cubic MgPtNiIn (F-43m) by PET-OMat-S (machine-learned potential) -> elastic stiffness c11 118.1 GPa, elastic stiffness c12 122.6 GPa, elastic stiffness c44 67.99 GPa
triclinic C7H8O2Te (P-1), at a pressure of 1 GPa by r2SCAN+D3(BJ) -> cell volume per atom 10 Å3/atom
triclinic C12H8N2Te4 (P-1), at a pressure of 2 GPa by HSE06+D3(BJ) -> density of states within about 0.4 eV of the Fermi energy 0.069 states/eV per atom
monoclinic SnSi5 (P2/c) by TPSS -> conduction-band effective mass 0.28 m0
K2CaMn2Te4 (Cm) by HSE -> net magnetic moment μ 0.0 μB per atom
orthorhombic V5Ir (Cmmm), (100) plane strained biaxially by +3% by GGA-PBEsol -> cell volume per atom 13 Å3/atom
Si3As4 (P-43m), -4.5% uniaxial strain along [111], other dimensions held by GGA-PBEsol (remark: without LO-TO splitting) -> ω_max(Γ) 436 cm^-1
HfTi2S6 (P-31m) by rev-vdW-DF2 -> elastic stiffness c33 44.97 GPa, elastic stiffness c44 14.39 GPa, ν (Hill average) 0.207
monoclinic C4SeS5 (Pc), at a pressure of 2 GPa by HSE06+D3 -> theoretical bandgap energy 1.6 eV
monoclinic PbHg3TeSe3 (Cm) by PET-OMat-S+D3(BJ) (machine-learned potential) -> incompressibility 31 GPa
tetragonal MgCu2TiO4 (I-4) by GGA-PBEsol (remark: doubtful: the gap is so narrow that the bands may be inverted) -> conduction-band effective mass 0.50 m0
Fe7Pt3PdNi3 (P4mm) by GGA-PBEsol -> elastic stiffness c13 163.8 GPa, elastic stiffness c33 312.0 GPa, elastic stiffness c44 130.2 GPa, maximum spin magnetic moment on a single atom 2.861 μ_B, ν (Hill average) 0.292, isotropic aggregate VP 5.431 km s⁻¹
CdI2-type SiS2 (P-3m1), at 8 GPa by r2SCAN+D3(BJ) -> theoretical bandgap energy 1.2 eV
monoclinic SnSi7C2 (Cm), biaxially strained by +1.6% in the (001) plane, cell otherwise fixed by HSE (remark: doubtful) -> theoretical min. direct gap 0.834 eV
tetragonal Rh3IrAl4 (P4/mmm), (110) plane strained biaxially by -1% by TM -> theoretical bandgap energy 0.0 eV
NaZr2Cl6 (P-31m), on the lattice of NaTi2Cl6 by TASK -> density of states within about 0.2 eV of the Fermi energy 1.058 states/eV per atom